{"formula": "dihydrogen monoxide", "sg": "P42nm", "xc": "PBEsol+D3", "remark": "doubtful: it includes the strain energy of another functional's geometry", "total-energy difference E − E_I41/amd [meV per atom]": 1.51}